amorphous Ga-Zn-O with Ga:Zn = 2:1, O atom (bonded to 3 Ga; 2.68 Å from the defect) at an O vacancy with one H 2.6 Å away (charge -1; as H on metal; the missing O was bonded to 3 Ga; the metals nearest to the vacant site are Ga at 1.4 Å, Ga at 1.6 Å, Ga at 2.2 Å, Ga at 3.4 Å and Zn at 3.4 Å) / DFT (r2SCAN) (remark: not checked against measurements; a learned potential made the glass; metals trap two of the electrons; without the cell's charged background, about 0.2 eV higher per unit of positive charge; with the core hole its sign may differ) / initial-state oxygen 1s core-electron binding energy minus its mean value in the film without defects -0.20 eV / initial-state chemical shift of the O 1s XPS binding energy from the same atom's defect-free value -0.18 eV
amorphous Ga-Zn-O with Ga:Zn = 1:1, O atom (bonded to 2 Ga and 1 Zn; 3.69 Å from the defect) at interstitial H (charge +1; as a hydroxyl; nearest metals Ga at 2.4 Å, Zn at 2.4 Å, Ga at 2.7 Å, Ga at 2.7 Å and Zn at 2.9 Å) / DFT (r2SCAN) (remark: not checked against measurements; a learned potential made the glass; includes a lasting rearrangement of the glass; without the cell's charged background, about 0.2 eV higher per unit of positive charge; with the core hole its sign may differ) / initial-state oxygen 1s core-electron binding energy minus its mean value in the film without defects -0.12 eV / initial-state chemical shift of the O 1s XPS binding energy from the same atom's defect-free value 0.08 eV
amorphous In-Ga-Zn-O (In:Ga:Zn = 2:3:1), O atom (neighbours Ga at 1.82 Å (which has 4 O), Ga at 1.93 Å (5 O), In at 2.19 Å (5 O), Zn at 2.31 Å (5 O); 2.58 Å from the defect) at an O vacancy (charge +2; the missing O was bonded to 2 In, 1 Ga and 1 Zn; nearest metals In at 2.3 Å, Zn at 2.3 Å, In at 2.9 Å, Ga at 2.9 Å and Ga at 3.4 Å) / DFT (r2SCAN) (remark: not checked against measurements; a learned potential made the glass; without the cell's charged background, about 0.2 eV higher per unit of positive charge; with the core hole its sign may differ) / initial-state oxygen 1s core-electron binding energy minus its mean value in the film without defects -0.09 eV / initial-state chemical shift of the O 1s XPS binding energy from the same atom's defect-free value 0.54 eV
amorphous In-Ga-O with In:Ga = 2:1, O atom (bonded to 4 In; 3.57 Å from the defect) at an O vacancy holding one H (charge +1; as H on metal; the missing O was bonded to 2 In and 2 Ga; nearest metals Ga at 1.8 Å, In at 2.2 Å, Ga at 2.3 Å, In at 2.4 Å and Ga at 3.4 Å) / DFT (r2SCAN) (remark: not checked against measurements; a learned potential made the glass; the structure isn't a minimum in HSE06; without the cell's charged background, about 0.2 eV higher per unit of positive charge; with the core hole its sign may differ) / initial-state oxygen 1s core-electron binding energy minus its mean value in the film without defects 0.45 eV / initial-state chemical shift of the O 1s XPS binding energy from the same atom's defect-free value 0.09 eV
amorphous InGaZnO4 (cooled at 3 K/ps), O atom (bonded to 1 In and 2 Ga; 2.78 Å from the defect) at an O vacancy with one H 2.2 Å away (charge -1; as H on metal; the missing O was bonded to 1 In, 1 Ga and 2 Zn; the metals nearest to the vacant site are Ga at 1.7 Å, Zn at 1.8 Å, Zn at 2.3 Å, In at 2.4 Å and Zn at 2.9 Å) / DFT (r2SCAN) (remark: not checked against measurements; a learned potential made the glass; metals trap two of the electrons, and in HSE06 such forms are almost never as stable as charge +1; without the cell's charged background, about 0.2 eV higher per unit of positive charge; with the core hole its sign may differ) / initial-state oxygen 1s core-electron binding energy minus its mean value in the film without defects 0.08 eV / initial-state chemical shift of the O 1s XPS binding energy from the same atom's defect-free value -0.14 eV
amorphous Ga-Zn oxide (Ga:Zn = 1:2), O atom (bonded to 2 Ga and 1 Zn; 2.49 Å from the defect) at interstitial H (charge -1; as a hydroxyl; nearest metals Ga at 2.3 Å, Ga at 2.5 Å, Ga at 2.5 Å, Zn at 3.0 Å and Zn at 3.5 Å) / DFT (r2SCAN) (remark: not checked against measurements; a learned potential made the glass; metals trap two of the electrons, and in HSE06 such forms are almost never as stable as charge +1; without the cell's charged background, about 0.2 eV higher per unit of positive charge; with the core hole its sign may differ) / initial-state oxygen 1s core-electron binding energy minus its mean value in the film without defects 0.05 eV / initial-state chemical shift of the O 1s XPS binding energy from the same atom's defect-free value -0.31 eV
amorphous Ga-Zn-O with Ga:Zn = 1:5, O atom (bonded to 4 Zn; 3.91 Å from the defect) at interstitial H (charge +1; as a hydroxyl; nearest metals Zn at 2.4 Å, Ga at 2.5 Å, Zn at 2.6 Å, Zn at 2.6 Å and Zn at 2.8 Å) / DFT (r2SCAN) (remark: not checked against measurements; a learned potential made the glass; includes a lasting rearrangement of the glass; without the cell's charged background, about 0.2 eV higher per unit of positive charge; with the core hole its sign may differ) / initial-state oxygen 1s core-electron binding energy minus its mean value in the film without defects 0.16 eV / initial-state chemical shift of the O 1s XPS binding energy from the same atom's defect-free value 0.10 eV
amorphous In-Zn-O with In:Zn = 2:1, O atom (bonded to 2 In and 1 Zn; 2.83 Å from the defect) at an O vacancy (charge +2; the missing O was bonded to 3 In and 1 Zn; nearest metals In at 2.3 Å, In at 2.3 Å, In at 2.6 Å, Zn at 2.7 Å and In at 3.3 Å) / DFT (r2SCAN) (remark: not checked against measurements; a learned potential made the glass; includes a lasting rearrangement of the glass; without the cell's charged background, about 0.2 eV higher per unit of positive charge; with the core hole its sign may differ) / initial-state oxygen 1s core-electron binding energy minus its mean value in the film without defects -0.48 eV / initial-state chemical shift of the O 1s XPS binding energy from the same atom's defect-free value 0.21 eV
amorphous In-Ga-Zn oxide (In:Ga:Zn = 2:1:3), O atom (bonded to 2 In and 2 Zn; 2.80 Å from the defect) at interstitial H (charge -1; as H on metal; nearest metals In at 1.9 Å, In at 2.0 Å, In at 3.0 Å, Zn at 3.5 Å and Zn at 3.6 Å) / DFT (r2SCAN) (remark: not checked against measurements; a learned potential made the glass; usually not the lowest form at this charge; includes a lasting rearrangement of the glass; without the cell's charged background, about 0.2 eV higher per unit of positive charge; with the core hole its sign may differ) / initial-state oxygen 1s core-electron binding energy minus its mean value in the film without defects -0.03 eV / initial-state chemical shift of the O 1s XPS binding energy from the same atom's defect-free value -0.17 eV
amorphous In-Zn oxide (In:Zn = 1:5), O atom (neighbours Zn at 1.99 Å (which has 4 O), Zn at 2.02 Å (4 O), Zn at 2.02 Å (4 O), In at 2.21 Å (5 O); 2.44 Å from the defect) at an O vacancy (charge +2; the missing O was bonded to 2 In and 2 Zn; nearest metals Zn at 2.0 Å, In at 2.4 Å, Zn at 2.6 Å, In at 2.9 Å and Zn at 3.3 Å) / DFT (r2SCAN) (remark: not checked against measurements; a learned potential made the glass; without the cell's charged background, about 0.2 eV higher per unit of positive charge; with the core hole its sign may differ) / initial-state oxygen 1s core-electron binding energy minus its mean value in the film without defects 0.36 eV / initial-state chemical shift of the O 1s XPS binding energy from the same atom's defect-free value 0.78 eV
amorphous In-Zn oxide (In:Zn = 1:3), O atom (bonded to 1 In and 3 Zn; 2.76 Å from the defect) at an O vacancy holding two H (charge +2; as one H on metal and a hydroxyl; the missing O was bonded to 3 In and 1 Zn; nearest metals Zn at 1.7 Å, In at 2.0 Å, In at 2.6 Å, In at 3.0 Å and In at 3.6 Å) / DFT (r2SCAN) (remark: not checked against measurements; a learned potential made the glass; without the cell's charged background, about 0.2 eV higher per unit of positive charge; with the core hole its sign may differ) / initial-state oxygen 1s core-electron binding energy minus its mean value in the film without defects -0.19 eV / initial-state chemical shift of the O 1s XPS binding energy from the same atom's defect-free value -0.08 eV
amorphous In-Ga-Zn-O (In:Ga:Zn = 2:1:1), O atom (bonded to 2 In, 1 Ga and 1 Zn; 2.78 Å from the defect) at an O vacancy (charge +2; the missing O was bonded to 1 In and 2 Ga; nearest metals Ga at 1.7 Å, Ga at 2.2 Å, In at 2.3 Å, Zn at 3.1 Å and In at 3.3 Å) / DFT (r2SCAN) (remark: not checked against measurements; a learned potential made the glass; includes a lasting rearrangement of the glass; without the cell's charged background, about 0.2 eV higher per unit of positive charge; with the core hole its sign may differ) / initial-state oxygen 1s core-electron binding energy minus its mean value in the film without defects 0.40 eV / initial-state chemical shift of the O 1s XPS binding energy from the same atom's defect-free value 0.16 eV
amorphous In-Ga oxide (In:Ga = 1:2), O atom (bonded to 1 In and 2 Ga; 2.62 Å from the defect) at an O vacancy holding one H (charge +1; as H on metal; the missing O was bonded to 1 In and 2 Ga; nearest metals Ga at 1.7 Å, In at 2.0 Å, Ga at 2.6 Å, Ga at 3.3 Å and In at 3.4 Å) / DFT (r2SCAN) (remark: not checked against measurements; a learned potential made the glass; without the cell's charged background, about 0.2 eV higher per unit of positive charge; with the core hole its sign may differ) / initial-state oxygen 1s core-electron binding energy minus its mean value in the film without defects 0.14 eV / initial-state chemical shift of the O 1s XPS binding energy from the same atom's defect-free value 0.27 eV
amorphous In-Ga oxide (In:Ga = 1:5), O atom (bonded to 1 In and 2 Ga; 3.41 Å from the defect) at interstitial H (charge -1; as H on metal; nearest metals Ga at 1.6 Å, In at 2.0 Å, In at 3.3 Å, Ga at 3.4 Å and Ga at 3.5 Å) / DFT (r2SCAN) (remark: not checked against measurements; a learned potential made the glass; usually not the lowest form at this charge; without the cell's charged background, about 0.2 eV higher per unit of positive charge; with the core hole its sign may differ) / initial-state oxygen 1s core-electron binding energy minus its mean value in the film without defects 0.15 eV / initial-state chemical shift of the O 1s XPS binding energy from the same atom's defect-free value -0.13 eV
amorphous In-Ga-Zn oxide (In:Ga:Zn = 1:4:1), O atom (neighbours Ga at 1.82 Å (which has 3 O), Ga at 1.86 Å (5 O), Zn at 2.02 Å (5 O); 2.86 Å from the defect) at interstitial H (charge -1; as H on metal; nearest metals Ga at 1.6 Å, Zn at 1.8 Å, Ga at 2.8 Å, Ga at 2.9 Å and In at 3.1 Å) / DFT (r2SCAN) (remark: not checked against measurements; a learned potential made the glass; usually not the lowest form at this charge; includes a lasting rearrangement of the glass; without the cell's charged background, about 0.2 eV higher per unit of positive charge; with the core hole its sign may differ) / initial-state oxygen 1s core-electron binding energy minus its mean value in the film without defects -0.60 eV / initial-state chemical shift of the O 1s XPS binding energy from the same atom's defect-free value -0.67 eV
amorphous In2O3, O atom (bonded to 3 In; 3.27 Å from the defect) (the lower in shift of 2 such) at interstitial H (charge -1; as a hydroxyl; nearest metals In at 2.7 Å, In at 2.8 Å, In at 2.9 Å, In at 3.2 Å and In at 3.7 Å) / DFT (r2SCAN) (remark: not checked against measurements; a learned potential made the glass; metals trap two of the electrons, and in HSE06 such forms are almost never as stable as charge +1; without the cell's charged background, about 0.2 eV higher per unit of positive charge; with the core hole its sign may differ) / initial-state oxygen 1s core-electron binding energy minus its mean value in the film without defects -0.24 eV / initial-state chemical shift of the O 1s XPS binding energy from the same atom's defect-free value 0.01 eV
amorphous In-Zn oxide (In:Zn = 1:2), O atom (bonded to 1 In and 2 Zn; 3.49 Å from the defect) at an O vacancy (charge +2; the missing O was bonded to 2 In and 2 Zn; nearest metals Zn at 2.2 Å, Zn at 2.7 Å, In at 2.8 Å, In at 3.0 Å and Zn at 3.1 Å) / DFT (r2SCAN) (remark: not checked against measurements; a learned potential made the glass; without the cell's charged background, about 0.2 eV higher per unit of positive charge; with the core hole its sign may differ) / initial-state oxygen 1s core-electron binding energy minus its mean value in the film without defects -0.06 eV / initial-state chemical shift of the O 1s XPS binding energy from the same atom's defect-free value -0.05 eV
amorphous In-Ga-O with In:Ga = 1:1, O atom (bonded to 2 In and 1 Ga; 3.48 Å from the defect) at interstitial H (charge -1; as H on metal; nearest metals Ga at 1.8 Å, In at 1.9 Å, In at 3.0 Å, In at 3.6 Å and In at 3.7 Å) / DFT (r2SCAN) (remark: not checked against measurements; a learned potential made the glass; usually not the lowest form at this charge; includes a lasting rearrangement of the glass; without the cell's charged background, about 0.2 eV higher per unit of positive charge; with the core hole its sign may differ) / initial-state oxygen 1s core-electron binding energy minus its mean value in the film without defects -0.84 eV / initial-state chemical shift of the O 1s XPS binding energy from the same atom's defect-free value -0.10 eV
amorphous In-Ga-Zn oxide (In:Ga:Zn = 3:1:1), O atom (bonded to 1 In and 2 Ga; 3.33 Å from the defect) at an O vacancy holding one H (charge -1; as H on metal; the missing O was bonded to 3 In and 1 Ga; nearest metals Ga at 1.6 Å, In at 1.8 Å, In at 2.3 Å, In at 2.7 Å and In at 3.4 Å) / DFT (r2SCAN) (remark: not checked against measurements; a learned potential made the glass; metals trap two of the electrons, and in HSE06 such forms are almost never as stable as charge +1; without the cell's charged background, about 0.2 eV higher per unit of positive charge; with the core hole its sign may differ) / initial-state oxygen 1s core-electron binding energy minus its mean value in the film without defects 0.14 eV / initial-state chemical shift of the O 1s XPS binding energy from the same atom's defect-free value -0.06 eV
amorphous In-Ga-Zn-O (In:Ga:Zn = 1:2:1), O atom (bonded to 2 Ga and 1 Zn; 3.37 Å from the defect) at interstitial H (charge -1; as H on metal; nearest metals Ga at 1.5 Å, Zn at 2.3 Å, Ga at 3.1 Å, Ga at 3.2 Å and Ga at 3.2 Å) / DFT (r2SCAN) (remark: not checked against measurements; a learned potential made the glass; usually not the lowest form at this charge; without the cell's charged background, about 0.2 eV higher per unit of positive charge; with the core hole its sign may differ) / initial-state oxygen 1s core-electron binding energy minus its mean value in the film without defects 0.17 eV / initial-state chemical shift of the O 1s XPS binding energy from the same atom's defect-free value 0.29 eV
amorphous In-Ga-O with In:Ga = 3:1, O atom (bonded to 2 In and 1 Ga; 3.68 Å from the defect) at an O vacancy (charge +2; the missing O was bonded to 2 In and 1 Ga; nearest metals Ga at 2.0 Å, In at 2.5 Å, In at 3.0 Å, In at 3.2 Å and Ga at 3.4 Å) / DFT (r2SCAN) (remark: not checked against measurements; a learned potential made the glass; includes a lasting rearrangement of the glass; without the cell's charged background, about 0.2 eV higher per unit of positive charge; with the core hole its sign may differ) / initial-state oxygen 1s core-electron binding energy minus its mean value in the film without defects -0.04 eV / initial-state chemical shift of the O 1s XPS binding energy from the same atom's defect-free value 0.04 eV
amorphous In-Ga-Zn-O (In:Ga:Zn = 4:1:1), O atom (bonded to 2 In and 1 Zn; 2.50 Å from the defect) at interstitial H (charge +1; as a hydroxyl; nearest metals Zn at 2.3 Å, Ga at 2.5 Å, In at 2.6 Å, In at 3.4 Å and In at 3.4 Å) / DFT (r2SCAN) (remark: not checked against measurements; a learned potential made the glass; includes a lasting rearrangement of the glass; without the cell's charged background, about 0.2 eV higher per unit of positive charge; with the core hole its sign may differ) / initial-state oxygen 1s core-electron binding energy minus its mean value in the film without defects -0.02 eV / initial-state chemical shift of the O 1s XPS binding energy from the same atom's defect-free value -0.01 eV
amorphous In-Ga-Zn-O (In:Ga:Zn = 3:2:1), O atom (neighbours Ga at 1.93 Å (which has 4 O), Ga at 1.99 Å (5 O), Zn at 2.06 Å (4 O), In at 2.29 Å (6 O); 2.32 Å from the defect) at an O vacancy with one H 6.8 Å away (charge +1; as H on metal; the missing O was bonded to 2 In, 1 Ga and 1 Zn; the metals nearest to the vacant site are Zn at 1.9 Å, In at 1.9 Å, Ga at 2.3 Å, In at 2.5 Å and In at 3.4 Å) / DFT (r2SCAN) (remark: not checked against measurements; a learned potential made the glass; includes a lasting rearrangement of the glass; without the cell's charged background, about 0.2 eV higher per unit of positive charge; with the core hole its sign may differ) / initial-state oxygen 1s core-electron binding energy minus its mean value in the film without defects 0.89 eV / initial-state chemical shift of the O 1s XPS binding energy from the same atom's defect-free value 0.93 eV
amorphous In-Ga-Zn-O (In:Ga:Zn = 1:1:2), O atom (bonded to 1 In, 1 Ga and 1 Zn; 3.62 Å from the defect) at an O vacancy holding one H (charge -1; as H on metal; the missing O was bonded to 1 In, 1 Ga and 2 Zn; nearest metals In at 1.7 Å, Zn at 2.1 Å, Zn at 2.2 Å, Ga at 2.6 Å and Ga at 3.5 Å) / DFT (r2SCAN) (remark: not checked against measurements; a learned potential made the glass; metals trap two of the electrons, and in HSE06 such forms are almost never as stable as charge +1; without the cell's charged background, about 0.2 eV higher per unit of positive charge; with the core hole its sign may differ) / initial-state oxygen 1s core-electron binding energy minus its mean value in the film without defects -0.25 eV / initial-state chemical shift of the O 1s XPS binding energy from the same atom's defect-free value -0.61 eV